* gaseous PH2(NHtBu), name: (tert-butylamino)phosphine: ωB97M-V without VV10//ωB97X-D3(BJ) (remark: not checked against measurements) orientationally averaged static electronic polarizability 12.9 Å^3
* gaseous MgCl(OEt), name: chloro(ethoxo)magnesium: ωB97M-V without VV10//ωB97X-D3(BJ) (remark: not checked against measurements) orientationally averaged static electronic polarizability 9.68 Å^3
* gaseous MoCl2I, name: dichloroiodomolybdenum: ωB97M-V without VV10//ωB97X-D3(BJ) (remark: not checked against measurements) orientationally averaged static electronic polarizability 15.8 Å^3
* gaseous SnMe3(O2CH), name: (formato)trimethyltin: ωB97M-V without VV10//ωB97X-D3(BJ) (remark: not checked against measurements) orientationally averaged static electronic polarizability 14.1 Å^3
* gaseous HfCl3(NiPr2), name: trichloro(diisopropylamido)hafnium: ωB97M-V without VV10//ωB97X-D3(BJ) (remark: not checked against measurements) orientationally averaged static electronic polarizability 24.0 Å^3
* gaseous BF3(NH3), name: amminetrifluoroboron: ωB97M-V without VV10//ωB97X-D3(BJ) (remark: not checked against measurements) orientationally averaged static electronic polarizability 4.18 Å^3
* gaseous Ca(O2CH), name: (formato)calcium: ωB97M-V without VV10//ωB97X-D3(BJ) (remark: not checked against measurements) orientationally averaged static electronic polarizability 20.0 Å^3
* gaseous GaMe2(NC4H8), name: dimethyl(pyrrolidino)gallium: ωB97M-V without VV10//ωB97X-D3(BJ) (remark: not checked against measurements) orientationally averaged static electronic polarizability 16.4 Å^3
* gaseous CO, name: carbon monoxide: ωB97M-V without VV10//ωB97X-D3(BJ) (remark: not checked against measurements) orientationally averaged static electronic polarizability 1.97 Å^3
* gaseous Pt(MeCp)Me2, name: dimethyl(methylcyclopentadienyl)platinum: ωB97M-V without VV10//ωB97X-D3(BJ) (remark: not checked against measurements) orientationally averaged static electronic polarizability 19.8 Å^3
* gaseous AlCl(NHtBu), name: (tert-butylamido)chloroaluminium: ωB97M-V without VV10//ωB97X-D3(BJ) (remark: not checked against measurements) orientationally averaged static electronic polarizability 15.9 Å^3
* gaseous FeH(CO)2, name: dicarbonylhydridoiron: ωB97M-V without VV10//ωB97X-D3(BJ) (remark: not checked against measurements; a ground state's spin is unsure) orientationally averaged static electronic polarizability 10.6 Å^3
* gaseous SnClI, name: chloroiodotin: ωB97M-V without VV10//ωB97X-D3(BJ) (remark: not checked against measurements) orientationally averaged static electronic polarizability 13.9 Å^3
* gaseous CHCl2I, name: dichloroiodomethane: ωB97M-V without VV10//ωB97X-D3(BJ) (remark: not checked against measurements) orientationally averaged static electronic polarizability 11.4 Å^3
* gaseous GeF2Cl2, name: dichlorodifluorogermane: ωB97M-V without VV10//ωB97X-D3(BJ) (remark: not checked against measurements) orientationally averaged static electronic polarizability 8.19 Å^3
* gaseous MoCp2(OMe)2, name: bis(cyclopentadienyl)dimethoxomolybdenum: ωB97M-V without VV10//ωB97X-D3(BJ) (remark: not checked against measurements) orientationally averaged static electronic polarizability 26.0 Å^3
* gaseous ScH, name: scandium monohydride: ωB97M-V without VV10//ωB97X-D3(BJ) (remark: not checked against measurements; a ground state's spin is unsure; spin-contaminated) orientationally averaged static electronic polarizability 15.0 Å^3
* gaseous W(C2H4)(CO)4, name: tetracarbonyl(ethylene)tungsten: ωB97M-V without VV10//ωB97X-D3(BJ) (remark: not checked against measurements) orientationally averaged static electronic polarizability 20.6 Å^3
* gaseous IrOF4, name: tetrafluorooxoiridium: ωB97M-V without VV10//ωB97X-D3(BJ) (remark: not checked against measurements) orientationally averaged static electronic polarizability 6.95 Å^3
* gaseous TaF4Cl, name: chlorotetrafluorotantalum: ωB97M-V without VV10//ωB97X-D3(BJ) (remark: not checked against measurements) orientationally averaged static electronic polarizability 8.00 Å^3
* gaseous LiF, name: lithium fluoride: ωB97M-V without VV10//ωB97X-D3(BJ) (remark: not checked against measurements) orientationally averaged static electronic polarizability 1.50 Å^3
* gaseous RuF3(NH2), name: amidotrifluororuthenium: ωB97M-V without VV10//ωB97X-D3(BJ) (remark: not checked against measurements; a ground state's spin is unsure) orientationally averaged static electronic polarizability 8.26 Å^3
* gaseous BCl2(NHtBu), name: (tert-butylamino)dichloroborane: ωB97M-V without VV10//ωB97X-D3(BJ) (remark: not checked against measurements) orientationally averaged static electronic polarizability 14.9 Å^3
* gaseous TiCl3(NEt2), name: trichloro(diethylamido)titanium: ωB97M-V without VV10//ωB97X-D3(BJ) (remark: not checked against measurements) orientationally averaged static electronic polarizability 20.7 Å^3
* gaseous NbCl4(SMe), name: tetrachloro(methanethiolato)niobium: ωB97M-V without VV10//ωB97X-D3(BJ) (remark: not checked against measurements) orientationally averaged static electronic polarizability 21.1 Å^3
* gaseous Rh(allyl)(CO)3, name: (allyl)tricarbonylrhodium: ωB97M-V without VV10//ωB97X-D3(BJ) (remark: not checked against measurements) orientationally averaged static electronic polarizability 17.2 Å^3
* gaseous V(vinyl)Cl3, name: trichloro(vinyl)vanadium: ωB97M-V without VV10//ωB97X-D3(BJ) (remark: not checked against measurements) orientationally averaged static electronic polarizability 16.3 Å^3
* gaseous Ga(OH)2, name: dihydroxogallium: ωB97M-V without VV10//ωB97X-D3(BJ) (remark: not checked against measurements) orientationally averaged static electronic polarizability 6.44 Å^3
* gaseous IrH, name: iridium monohydride: ωB97M-V without VV10//ωB97X-D3(BJ) (remark: not checked against measurements) orientationally averaged static electronic polarizability 6.02 Å^3
* gaseous TaCl2Br3, name: tribromodichlorotantalum: ωB97M-V without VV10//ωB97X-D3(BJ) (remark: not checked against measurements) orientationally averaged static electronic polarizability 20.7 Å^3
* gaseous NHiPr, name: isopropylaminyl radical: ωB97M-V without VV10//ωB97X-D3(BJ) (remark: not checked against measurements) orientationally averaged static electronic polarizability 7.22 Å^3
* gaseous InF(OH), name: fluoro(hydroxo)indium: ωB97M-V without VV10//ωB97X-D3(BJ) (remark: not checked against measurements) orientationally averaged static electronic polarizability 6.77 Å^3